Calculated properties

Q: What does PBEsol give for CuAl2-type Sn2Fe (+4.5% shear strain between [100] and [001])?
A: The density of states within about 0.2 eV of the Fermi level is 0.544 states/eV per atom, the spin polarisation near the Fermi level is -24.35 %, the largest spin moment on one atom is 1.563 μB, the energy relative to the unstrained cell is 6.522 meV/atom and the shear stress is 2.518 GPa.
When unstrained Sn2Fe (C16 (CuAl2 type), I4/mcm) is measured, the ordered moment is 1.64 μB (for Fe, 5 K).